Calculated properties

Task: estimate the r²SCAN+rVV10 result for AlSn₄Se₆ (P1).
Answer: electron effective mass at 2° from [011] 0.39 m0, electron effective mass at 9° from [111̄] 0.52 m0 and conduction-band effective mass 16° off the bc-plane normal 1.0 m0

Task: estimate the r²SCAN+rVV10 result for Tl5BiS4 (C2/m).
Answer: conduction-band effective mass 16° off the bc-plane normal 0.21 m0, electron effective mass along the b axis 0.30 m0 and effective electron mass at 16° to the c direction 0.49 m0

Q: What does r²SCAN+rVV10 give for C₅H₁₂CdCl₃N (Cc)?
A: The electron effective mass at 13° from [101̄] is 0.61 m0, the electron effective mass at 19° from [101] is 0.79 m0 and the electron effective mass along the b axis is 2.4 m0.

Q: What does r²SCAN give for LaVN3 (P1)?
A: The electron effective mass in a direction tilted 12 degrees from the a axis is 1.3 m0, the effective electron mass at 20° to the ab-plane normal is 1.6 m0 and the electron effective mass at 19° from [11̄1] is 7.0 m0.

Q: What does r²SCAN+U give for CaLa₃Mn₄O₁₀ (Pc)?
A: The electron effective mass along the b axis is 1.0 m0 and the conduction-band effective mass along a is 4.2 m0.

Task: estimate the r²SCAN+U result for La₃CeO₄Cl₄ (Pmm2).
Answer: conduction-band effective mass along a 1.5 m0, electron effective mass along the b axis 1.8 m0 and electron mass parallel to the c-axis 3.5 m0

Q: What does r²SCAN give for Ba3CaLa2Cu6O13 (Cm)?
A: The conduction-band effective mass along a is 0.64 m0 and the electron effective mass along the b axis is 0.77 m0.

Q: What does r²SCAN+U give for Li₂MnBr₄ (Cmmm)?
A: The electron mass parallel to the c-axis is 0.72 m0 and the conduction-band effective mass along a is 8.7 m0.